Computed values

a free pair of neutral palladium and antimony atoms (lowest-energy electronic solution found, vs. two non-interacting atoms) was studied in scalar-relativistic Hartree-Fock (remark: not checked against measurements), where its interaction energy at a separation of 0.8 Å equals 660.8 eV, its interaction energy at a separation of 0.9 Å equals 416.7 eV, its interaction energy at a separation of 1 Å equals 269.3 eV, its interaction energy at a separation of 1.1 Å equals 177.2 eV, its interaction energy at a separation of 1.2 Å equals 115.1 eV and its interaction energy at a separation of 1.3 Å equals 73.48 eV.